Computed values

## Pd2CuGa (P4/mmm)
DFT (r2SCAN) results
atomic volume: 13.8 Å3/atom